* P63mc 4H-SiC with 2.78% V occupancy of the Si sublattice (1.3×10²¹ cm⁻³), neutral dopants periodically arranged on quasi-cubic sites (4 C neighbors, C_s symmetry), undoped lattice constants from r2SCAN, SOC omitted: LAK on r²SCAN geometries (remark: not checked against measurements; another form is close in energy, and other methods may prefer it) computed mean energy of the lowest majority-spin V d level in the gap above the valence band edge 1.15 eV, computed bottom of the lowest majority-spin V d level in the gap (above the valence band edge) 1.07 eV, computed top of the lowest in-gap V d level in the majority-spin channel, above the VBM 1.22 eV, percentage occupation of the lowest majority-spin V d-derived level in the band gap 100 %, share on V of the lowest majority-spin V d level in the gap 82 %